DFT results

Crystal  Symmetry  Method  Remark  ΔE_mix vs. Pm-3n Ta3Ag and Pm-3n Hf3Ag [meV per atom]
Hf2TaAg  Ama2  DFT (r2SCAN)  doubtful  -15.02